Calculated properties

formula, symmetry, system, theory, remark, surface formation energy [J/m²]
Ti7RuAl24, P4/mmm, (111) face, r2SCAN, -, 1.53
LaGeS3, P21/c, (10-2) face, r2SCAN+rVV10, -, 0.52
La7Ta8SbO8N16, P1, (1-10) surface, r2SCAN, -, 1.42
Sc4Se5S, C2/m, (11-2) face, r2SCAN+rVV10, -, 0.55
NbPdGe, Pnma, (001) surface, r2SCAN, -, 1.98
Ca2CeO4, Pbam, (111) face, r2SCAN, -, 0.97
Mn3CoRu9, P1, (001) face, r2SCAN, -, 2.59
Cu16Al16TeSe16S15, C2, (011) face, r2SCAN, -, 0.52
mu-Nb6Fe7, R-3m, (10-11) face, r2SCAN, -, 2.66
Ag2TeS3, Cc, (130) face, r2SCAN+rVV10, perhaps lowered by a distortion, 0.48
BaBAsO5, P3121, (10-10) face, r2SCAN, -, 0.51
BaCaTe2, R-3m, (10-14) face, r2SCAN+rVV10, -, 0.41